| formula | space group | case | theory | remark | result |
|---|---|---|---|---|---|
| a-TiO2 (4.1 OH/nm²) bearing O-MoOF3* from O-H* + MoOF4 → O-MoOF3* + HF | - | reaction MoOF3* + H2 → MoHF3(OH)*, slab cell with a surface area of 1.46 nm² | r2SCAN+rVV10 | one patch of a glass that a learned potential made; the reference surface relaxed to a lower form | Bader partial charge on the reacting Mo atom in the transition-state structure 2.86 e; Bader partial charge on the reacting O atom in the transition-state structure -0.90 e |
| neutral Kr atom interacting with a second neutral Kr atom in vacuum | - | most stable electronic state found within the spin-unrestricted approach | scalar-relativistic PBE0 | unlike r2SCAN's | N↑ − N↓ at 1.2 Å separation 0.00 |
| gaseous (COF)2 | - | name: oxalyl fluoride | ωB97X-D3(BJ) | - | zero-point vibrational energy 0.646 eV; harmonic frequency of the softest vibrational mode 44 cm-1; highest harmonic vibrational frequency 1958 cm-1 |
| bare TiN(100) | - | reaction WF6 → WF5* + F* at a full inhibitor layer of butanethiol (bound by BuSH → C4H9S* + ½ H2; 5.6 per nm²), 1.78 nm² cell, gas at 10 Pa | transition-state theory on optB88-vdW//r2SCAN+rVV10 | not checked against measurements; an unconfirmed saddle; its electronic state is in doubt; other bonds change too; the inhibitors move aside, over an unknown barrier; the reference layer relaxed to a lower form; with estimated vibrations | Arrhenius activation energy of the reaction from the adsorbed state at 400 °C 1.95 eV; log10 of the first-order rate constant for reaction of the adsorbed species, in s⁻¹, at 400 °C -3.7; log10 of the forward turnover frequency in s⁻¹ at 400 °C, neglecting the reverse reaction -12.1 |
| product complex for MoF6 + SiH(NH2)3 → MoHF5 + SiF(NH2)3 in the gas phase | - | singlet; second reactant: a molecular model of a hydride on nitride; surface modeled: silicon nitride | r2SCAN-D4//ωB97X-D3(BJ) | not checked against measurements | H − H(separated reactants) at 298 K -123.6 kJ/mol |
| adsorbed Al(CH3)Cl2 on Mo(321) | - | - | r2SCAN+rVV10//rev-vdW-DF2 | the same calculation in rev-vdW-DF2 missed its lab check; some starts fell apart, so it may be short-lived | adsorbate binding energy (negative = attractive) -3.49 eV; ΔEf [Al(s), CH4(g), HCl(g), H2(g) reference] -5.04 eV |
| (11-21) twin boundary in TaN with the WC structure | - | - | PBEsol | not checked against measurements | GBE (grain boundary energy) 2.506 J/m2 |
| K_W in a-W2N | - | avg. over sites | PBEsol on r2SCAN geometries | not checked against measurements; a learned potential made the glass; the glass settled further at some sites | E_sub (vs. bulk K and bulk W) 5.11 eV |
| dried amorphous SiO2, with strained, exposed Si and 1.4 free OH per nm² | - | Hf atom (bonded to 3 N and 5 C, and to O of the surface) of intact adsorbed HfCp(NMe2)3, coverage 0.69 per nm² | r2SCAN ΔSCF on r2SCAN+rVV10 geometries | not checked against measurements; one small patch, and a learned potential made the glass; the surface is metastable, as it has a lower form; partly dissociated, with a bond stretched by over 18%; less sure for a transition metal in a compound | Hf 4f7/2 binding energy shift with respect to Hf coordinated by 3 N and 5 C in gas-phase CpHf(NMe2)3 1.97 eV; initial-state part of the Hf 4f7/2 shift (relative to Hf bonded to 3 N and 5 C in gaseous HfCp(NMe2)3) 2.63 eV; final-state (screening) part of the Hf 4f7/2 shift (relative to Hf bonded to 3 N and 5 C in gaseous HfCp(NMe2)3) -0.66 eV |
| Al2Ti | Cmmm | Ti on Al's site, site of multiplicity 4 and symmetry m2m, with the a axis shorter than b | r2SCAN + dilute-defect thermodynamics | not checked against measurements; uses lower magnetic states in which it wasn't relaxed | effective defect formation energy E_f,eff from the local Arrhenius slope of concentration at 300 °C, stoichiometric compound 1.48 eV; apparent defect formation energy at 300 °C, 0.2 at.% excess Al 2.65 eV; apparent defect formation energy at 300 °C, 0.2 at.% excess Ti 0.32 eV |
| PbSnO3 perovskite | - | fully relaxed, R3c, pseudocubic setting, a ≤ b ≤ c | PBEsol | the same calculation in r2SCAN+rVV10 missed its lab check; the cell is polar, so this may be a frozen ferroelectric's response | soft-mode wavenumber along a 64 cm-1; soft-mode wavenumber along b 63 cm-1; soft-mode frequency (E ∥ c) 63 cm-1; soft-mode dielectric strength normalised to the sum over all polar phonons (E ∥ a) 0.26; relative weight of the soft mode in the phonon part of the permittivity (E ∥ b) 0.19; soft-mode fraction of the ionic dielectric constant along c 0.19 |
| underdense amorphous InGaZnO4 of density 5.53 g/cm³ | - | In atom (bonded to 5 O at 2.11 to 2.17 Å), defect-free quenched configuration #4 | r2SCAN | such values missed their lab check, which had only other elements; a learned potential made the glass | indium-115 quadrupolar coupling C_Q 181 MHz; EFG tensor asymmetry 0.60 |